zinc-blende silicon carbide, Ag_Si defect, 3C polytype, charge -1, spin 1, about C3v symmetry, nucleus: C with 4 Si at 1.87 to 1.90 Å, 2.92 Å from the atom with the most spin, mean of 6 alike by DD-PBE0 on HSE06 geometries -> isotropic HFCC for ¹³C 8.01 MHz, b(¹³C) (where A∥ = a + 2b) 1.92 MHz, Voronoi atomic spin population ρ 0.035 electrons
cubic diamond (carbon), B_C–S_C pair, charge 0, spin 1/2, about Cs symmetry, nucleus: C with 4 C at 1.53 to 1.56 Å, 2.98 Å from the atom with the most spin, mean of 2 alike by PBEsol on HSE06 geometries -> isotropic HFCC for ¹³C 32.7 MHz, b(¹³C) (where A∥ = a + 2b) 0.74 MHz, Voronoi atomic spin population ρ 0.008 electrons
monoclinic HfO2 [P21/c], C on O's site next to Ca on Hf's site, charge 0, spin 1, on the O site with 3 Hf at a mean 2.08 Å, about C1 symmetry, nucleus: C with 1 O at 1.33 Å, 3 Hf at 2.34 to 2.75 Å and 1 Ca at 2.42 Å, part of the defect and with the most spin by DD-PBE0 on HSE06 geometries -> isotropic HFCC for ¹³C 58.9 MHz, b(¹³C) (where A∥ = a + 2b) -31.7 MHz, Voronoi atomic spin population ρ 1.243 electrons